Computed values

LDA predicts that Li2SnMoO6 [R-3] has an energy of formation of -2.28 eV/atom.